First-principles data

When Zr2PbBaO6 (space group #25) (under biaxial strain of +1.5% in the (001) plane) is calculated with SevenNet-0 (machine-learned potential), the energy relative to the unstrained cell is 5.181 meV/atom and the mean in-plane stress, positive in tension is 3.555 GPa.
We ran r2SCAN on VTa3O10 (space group #6) (uniaxially strained by +1% along [100]) and found that its energy relative to the unstrained cell is 0.884 meV/atom and its uniaxial stress, positive in tension is 2.273 GPa.
We ran PET-MAD-S 1.6 (machine-learned potential) on CaPbTe2 (space group P4/mmm) (+2.4% biaxial strain in the (001) plane) and found that its energy relative to the unstrained cell is 12.19 meV/atom and its mean in-plane stress, positive in tension is 2.260 GPa.
We ran SevenNet-0 (machine-learned potential) on Fe3Co7 (space group Amm2) (+2% biaxial strain in the (001) plane, other dimensions held) and found that its energy relative to the unstrained cell is 7.577 meV/atom and its mean in-plane stress, positive in tension is 5.497 GPa.
We ran MACE-MPA-0 (machine-learned potential) on NiCo2Fe3 (space group #123) (under biaxial strain of -0.5% in the (100) plane) and found that its energy relative to the unstrained cell is 0.311 meV/atom and its mean in-plane stress, positive in tension is -0.834 GPa.
When SnGeSSe (space group Pmc21) (+1.5% uniaxial strain along [001]) is calculated with rev-vdW-DF2, the energy relative to the unstrained cell is 0.833 meV/atom and the uniaxial stress, positive in tension is 0.805 GPa.
We ran PET-OMat-S (machine-learned potential) on PbSi7C8 (space group #160) (under biaxial strain of +0.5% in the (0001) plane) and found that its energy relative to the unstrained cell is 0.791 meV/atom and its mean in-plane stress, positive in tension is 2.246 GPa.
We ran PET-OMat-S (machine-learned potential) on Sn3Hg3Ni4 (space group #10) (+1.5% biaxial strain in (001), no Poisson relaxation) and found that its energy relative to the unstrained cell is 5.233 meV/atom and its mean in-plane stress, positive in tension is 2.900 GPa.
When Ga2ScInO6 (space group R3) (-2% biaxial strain in the (0001) plane) is calculated with r2SCAN, the energy relative to the unstrained cell is 11.63 meV/atom and the mean in-plane stress, positive in tension is -8.666 GPa.
When Sn3HfO8 (space group #47) (shear strain of +2.25% between the [100] and [001] directions) is calculated with PBE, the energy relative to the unstrained cell is 1.736 meV/atom and the shear stress is 1.948 GPa.
We ran PET-MAD-S 1.6 (machine-learned potential) on AlGaIn2N4 (space group #156) (+1% biaxial strain in (0001), no Poisson relaxation) and found that its energy relative to the unstrained cell is 3.135 meV/atom and its mean in-plane stress, positive in tension is 3.729 GPa.
We ran PET-OMat-S (machine-learned potential) on ZrTiSi2 (space group Pmn21) (+2% biaxial strain in the (010) plane, other dimensions held) and found that its energy relative to the unstrained cell is 13.24 meV/atom and its mean in-plane stress, positive in tension is 6.241 GPa.